Computed values

At the transition-state theory on RPBE//r2SCAN+rVV10 level, the ligand transfer F* + BI3 → I* + BFI2, which hands I to a top Si atom (originally bonded to 3 O and 1 F) on α-cristobalite SiO2(101) slab with a surface concentration of 4.9 F atoms per nm² (1.63 nm² supercell) (remark: r2SCAN+rVV10 missed its lab check on barriers) shows a log10 of the rate of crossing the barrier in s⁻¹ (from the gas at 1 Torr, per free site, 150 °C) of -24.0, a log10 of the rate of crossing the barrier in s⁻¹ (from the gas at 1 Torr, per free site, 250 °C) of -19.4 and a log10 of the rate of crossing the barrier in s⁻¹ (from the gas at 1 Torr, per free site, 350 °C) of -16.3.